Calculated properties

According to HSE06, the hydrogen-scandium pair (H_i–Sc_Hf) in monoclinic HfO2 (charge +1, spin 1/2, about C1 symmetry, nucleus: O with 1 H at 1.84 Å, 2 Hf at 2.05 to 2.18 Å and 1 Sc at 2.11 Å, 2.69 Å from the atom with the most spin) has a net p spin on the atom (in its PAW sphere) of 0.064 electrons.
According to HSE06, the zinc-yttrium pair (Zn_Al–Y_Al) in α-Al2O3 (R-3c, no. 167) (charge 0, spin 1/2, about C1 symmetry, nucleus: O with 2 Al at 1.83 to 1.90 Å, 1 Zn at 2.05 Å and 1 Y at 2.10 Å, 2.3 Å from the atom with the most spin) has a net p spin on the atom (in its PAW sphere) of 0.155 electrons.